Simulation summary

bare Ru(0001), reaction Al(iBu)3 → C12H26Al* + H* (by C-H scission; Al(iBu)3 = triisobutylaluminium) at a full inhibitor layer of aniline (bound by aniline → C6H6N* + ½ H2; 1.9 per nm²), 1.57 nm² cell, gas at 10 Pa / transition-state theory on rev-vdW-DF2//r2SCAN+rVV10 (remark: not checked against measurements; with estimated vibrations) / Arrhenius activation energy of the reaction from the adsorbed state (250 °C) 1.22 eV / log10 of the rate constant of the reaction from the adsorbed state in s⁻¹ (250 °C) 1.3 / log10 of the reverse rate constant in s⁻¹ (250 °C) 4.4 / log10 of the reaction probability per collision (250 °C) -1.0